Computed values

trigonal WNbS₂Se₂ in No. 156, +3% (0001) biaxial strain, out-of-plane dimension fixed / PBE+D3(BJ) / mean distance to the nearest neighbour: 2.501 Å / shortest distance from S to its first shell of neighbours: 2.450 Å / longest distance from S to its first shell of neighbours: 2.466 Å
wolframite-type ScTaO₄ / DFT-r2SCAN / calculated band gap: 4.6 eV
InGaPSb in Pmm2, +2.4% biaxial strain in the (100) plane, other dimensions held / DFT-PBE / mean distance to the nearest neighbour: 2.599 Å / shortest distance from Sb to its first shell of neighbours: 2.711 Å / longest distance from Sb to its first shell of neighbours: 2.838 Å
HfPtSSe3 in P3m1 / rev-vdW-DF2 / calculated band gap: 0.3 eV
monoclinic AlGa₃P₃As in No. 8 / DFT-PBE / formation energy: -0.5 eV/atom
tetragonal FePt₂Ni in No. 123 / DFT (LDA) / density of states within about 0.2 eV of the Fermi level: 1.041 states/eV per atom / spin polarisation near the Fermi level: -54.64 % / largest spin moment on one atom: 2.967 μB
trigonal InGa₃Se₃S in No. 156, under 2 GPa / PBE+D3(BJ) / hole mass (harmonic mean over directions): 0.217 m_e
cubic K₂AgGaCl₆ in No. 225, under biaxial strain of -0.5% in the (111) plane / PET-OMAD-S (machine-learned potential) / energy relative to the unstrained cell: 0.164 meV/atom / mean in-plane stress, positive in tension: -0.211 GPa
rhombohedral Ru₂Co₂NiSi₁₀ in No. 160, under biaxial strain of +2% in the (0001) plane / DFT-r2SCAN / volume: 14 Å³/atom
monoclinic CaAgZn in No. 12, under biaxial strain of +0.75% in the (001) plane / WC / density of states within about 0.2 eV of the Fermi level: 0.551 states/eV per atom / energy relative to the unstrained cell: 0.938 meV/atom / mean in-plane stress, positive in tension: 0.897 GPa
tetragonal WMoO₆ in No. 103, under biaxial strain of -1% in the (001) plane / DFT-PBE / calculated smallest direct gap: 0.835 eV
rhombohedral In₅P₃As₂ in No. 160, +1.5% strain applied along the [0001] axis / SevenNet-0 (machine-learned potential) / volume: 28 Å³/atom
ScInAlN3 in Imm2, +2.4% uniaxial strain along [001], other dimensions held / DFT-PBEsol / hole mass (harmonic mean over directions): 0.499 m_e / energy relative to the unstrained cell: 7.151 meV/atom / uniaxial stress, positive in tension: 9.251 GPa
hexagonal HgPbS₂ in No. 187 / DFT-PBE / calculated band gap: 0.0 eV
orthorhombic Ba₃Al₂Sn₂ in No. 71, +2.4% (001) biaxial strain, out-of-plane dimension fixed / AM05 / density of states within about 0.2 eV of the Fermi level: 0.378 states/eV per atom
Y2O2Se in P-3m1, +2% uniaxial strain along [0001] / DFT-PBE / volume: 18 Å³/atom
MoSe2, sheet, on the lattice of MoS2 / HSE06@PBE / calculated band gap: 1.8 eV
orthorhombic W₂MoO₉ in No. 65 / PBE+rVV10L (remark: doubtful: it includes the strain energy of another functional's geometry) / formation energy: -2.0 eV/atom
HfVSe2Te2, sheet / DFT (LDA) / density of states within about 0.2 eV of the Fermi level: 0.609 states/eV per atom / spin polarisation near the Fermi level: 74.53 % / largest spin moment on one atom: 1.310 μB
B6N5P in R32 / optB88-vdW / calculated band gap: 1.8 eV
rhombohedral MnFeTi₂O₆ in No. 146 / WC / density of states within about 0.2 eV of the Fermi level: 0.401 states/eV per atom / spin polarisation near the Fermi level: 92.75 % / largest spin moment on one atom: 3.858 μB
monoclinic GaAlO₃ in No. 8, +3% strain applied along the [001] axis / DFT-PBEsol / longest distance from Ga to its first shell of neighbours: 2.056 Å / mean transverse strain: -1.072 %
monoclinic Ga₂Al₂GeO₈ in No. 12, -2.4% strain applied along the [001] axis / DFT-PBE / lattice constant a: 12.20 Å / lattice constant b: 3.019 Å / lattice constant c: 9.156 Å / density: 4.662 g/cm³ / mean distance to the nearest neighbour: 1.821 Å / shortest distance from O to its first shell of neighbours: 1.765 Å
ScCu2InO4 in P-3m1 / DFT-PBEsol / formation energy: -1.8 eV/atom